Computed values

## orthorhombic YBiIn2S6 (Pmn2_1, No. 31)
r²SCAN+rVV10 results
volumetric mass density: 5.14 g/cm3
energy of cohesion: 4.12 eV per atom

## cubic Li7CuF8 (Fm-3m, No. 225)
DFT (r2SCAN) results
volumetric mass density: 3.20 g/cm3
energy relative to competing phases: 90 meV per atom
energy of cohesion: 4.23 eV per atom

## PtHf7V8W4O48 (P1)
DFT (r2SCAN) results
volumetric mass density: 4.81 g/cm3
energy relative to competing phases: 23 meV per atom

## Ta6WN7 (P-6)
DFT (r2SCAN) results
volumetric mass density: 15.20 g/cm3
energy relative to competing phases: 58 meV per atom
energy of cohesion: 7.55 eV per atom
N(EF): 0.12 per eV per atom

## triclinic Mn2FeNiB4 (P-1, No. 2)
DFT (r2SCAN) results
volumetric mass density: 6.78 g/cm3
energy of cohesion: 5.41 eV per atom
N(EF): 0.246 per eV per atom

## monoclinic KLi3Si4O10 (C2/m, No. 12)
r²SCAN+rVV10 results
volumetric mass density: 2.41 g/cm3
energy relative to competing phases: 13 meV per atom
energy of cohesion: 5.81 eV per atom

## orthorhombic Ho3Pt (Pnma, No. 62)
DFT (r2SCAN) results
volumetric mass density: 10.70 g/cm3
N(EF): 0.91 per eV per atom

## tetragonal Tl4Sr8RhNb10ReO40 (P4/m, No. 83)
DFT (r2SCAN) results
volumetric mass density: 6.03 g/cm3
energy relative to competing phases: 22 meV per atom
energy of cohesion: 6.09 eV per atom

## orthorhombic Nb11MnSi24 (C222, No. 21)
DFT (PBEsol) results
volumetric mass density: 5.71 g/cm3
energy relative to competing phases: 24 meV per atom
N(EF): 0.40 per eV per atom

## triclinic CaY8Mn7O24 (P-1, No. 2)
r²SCAN+U results
volumetric mass density: 5.48 g/cm3
energy relative to competing phases: 25 meV per atom

## hexagonal Mo2N3 (P6_3/mcm, No. 193)
DFT (r2SCAN) results
volumetric mass density: 7.78 g/cm3
energy of cohesion: 5.63 eV per atom
N(EF): 0.04 per eV per atom

## orthorhombic V3Ni4Pt2 (Immm, No. 71)
DFT (r2SCAN) results
volumetric mass density: 11.65 g/cm3
energy relative to competing phases: 59 meV per atom
energy of cohesion: 5.24 eV per atom
N(EF): 0.81 per eV per atom